First-principles data

We ran transition-state theory on ωB97M-V//r2SCAN+rVV10 on the reaction O-H* + HfCl4 → O-HfCl3* + HCl at a full inhibitor layer of methanesulfonic acid (bound by MeSO3H + OH* → CH3SO3* + H2O; 4.2 per nm²), less one molecule per cell, on amorphous HfO₂ with 6.7 OH per 100 Å² of surface (cell footprint 1.19 nm², gas pressure set to 10 Pa) (remark: not checked against measurements; one patch of a glass that a learned potential made; the reference layer relaxed to a lower form; with estimated vibrations) and found that its log10(net TOF / s⁻¹) at 150 °C, without competing reactions is 3.6, its log10(net TOF / s⁻¹) at 250 °C, without competing reactions is 4.1 and its log10(net TOF / s⁻¹) at 350 °C, without competing reactions is 3.8.
We ran r2SCAN+rVV10//PBE0-D3(BJ) on the gas-phase reaction SiCl3OCH(CH3)2 → CH3CHCH2 + SiCl3OH (remark: the same calculation in ωB97M-V missed its lab check on main-group barriers) and found that its Eyring activation enthalpy at 298 K (single step) is 201.8 kJ mol⁻¹.